When the aqueous cleavage of the Si-Si bond of SiH3-SiH3 (a cluster model of silicon) by two HF (with 3 extra waters treated explicitly, 1 mol L⁻¹ preassembled etchant, direct pathway involving no adduct) is calculated with ωB97M-V/C-PCM//B3LYP-D4 (remark: this method missed its lab check), the effective activation Gibbs energy at 25 °C (maximum rise above the lowest preceding minimum, reactants included) is 129.9 kJ/mol and the log₁₀(k$_{TST}$/s⁻¹) per bond (25 °C, [preassociated etchant] = 1 M) is -10.0.
We ran ωB97M-V/SMD//B3LYP-D4 on the aqueous cleavage of the Sb-O bond of Sb(OH)2-OSb(OH)2 (a cluster model of the native oxide of a III-V compound of Sb) by H2O2 (keeping its O-O bond) (3 extra explicit H2O, [etchant] = 1 M, associative pathway) (remark: this method missed its lab check) and found that its effective activation Gibbs energy at 25 °C (maximum rise above the lowest preceding minimum, reactants included) is 75.6 kJ/mol, its lg(k/s⁻¹) per bond from Eyring theory at 25 °C and c(etchant) = 1 mol/L is -0.5 and its log10 k$_{Eyring}$ (second order, per bond, k in L mol⁻¹ s⁻¹, dilute limit, 25 °C) is -0.5.
When the aqueous cleavage of the Si-N bond of SiCl(OH)2-NHSiH3 (a cluster model of nitride with leftover Cl) by HF (3 extra explicit H2O, [etchant] = 1 M, associative pathway) is calculated with DLPNO-CCSD(T)/CBS//B3LYP-D4 plus ωB97M-V/SMD solvation (remark: this method missed its lab check; ωB97M-V's Si-N barriers are far below those from measured etch rates), the effective activation Gibbs energy at 25 °C (maximum rise above the lowest preceding minimum, reactants included) is 53.0 kJ/mol and the lg(k/s⁻¹) per bond from Eyring theory at 25 °C and c(etchant) = 1 mol/L is 3.5.
When aqueous Si-O scission with H$_{2}$PO$_{4}$⁻ as the etching species (Si(OSiH$_{3}$)$_{3}$-OH cluster for SiO$_{2}$) (3 extra explicit H2O, [etchant] = 1 M, associative pathway) is calculated with ωB97M-V/C-PCM//B3LYP-D4 (remark: this method missed its lab check), the effective activation Gibbs energy at 25 °C (maximum rise above the lowest preceding minimum, reactants included) is 47.3 kJ/mol and the lg(k/s⁻¹) per bond from Eyring theory at 25 °C and c(etchant) = 1 mol/L is 4.5.